First-principles data

When C16H15N (P21) is calculated with r²SCAN+rVV10, the per-atom electron population of the occupied C(2p) states is 2.8, the normalized first moment of the occupied C 2p projected density of states about the VBM is -5.17 eV, the per-atom electron population of the occupied H(1s) states is 0.7, the normalized first moment of the occupied H 1s projected density of states about the VBM is -6.01 eV, the per-atom electron population of the occupied N(2p) states is 3.5 and the normalized first moment of the occupied N 2p projected density of states about the VBM is -6.17 eV.
We ran DFT (r2SCAN) on Au2ZrSn (No. 123) and found that its per-atom electron population of the occupied Sn(5p) states is 2.9 and its barycentre of the filled part of the Sn 5p band referenced to the Fermi energy is -3.60 eV.